First-principles data

N2_i molecule in a-In-Ga-Zn-O at an In:Ga:Zn atomic ratio of 1:3:2
functional: HISS
remark: a learned potential made the glass; not checked against measurements; a lower hop is often missed; one hop doesn't show how mobile it is
standard deviation σ over sites neighbouring voids of the smallest energy barrier for N2 to reach another site in one jump in the 0 charge state: 0.94 eV

N2_i molecule in a-In-Ga-Zn-O at an In:Ga:Zn atomic ratio of 1:1:2
functional: DD-PBE0
remark: a learned potential made the glass; not checked against measurements; a lower hop is often missed; one hop doesn't show how mobile it is
standard deviation σ over sites neighbouring voids of the smallest energy barrier for N2 to reach another site in one jump in the 0 charge state: 0.63 eV

an interstitial H2 molecule in amorphous In-Ga-Zn oxide (In:Ga:Zn = 2:2:1)
functional: DD-PBE0
remark: a learned potential made the glass; not checked against measurements
standard deviation σ over sites neighbouring voids of the smallest energy barrier for H2 to reach another site in one jump in the 0 charge state: 0.11 eV